First-principles data

## POCl3 (space group Pmn21, orthorhombic)
MACE-MPA-0+D3(BJ) (machine-learned potential) results
remark: doubtful: it relaxed to a cell whose proportions differ from the given one's by over 8%; without LO-TO splitting
ω_max(Γ): 1195 cm^-1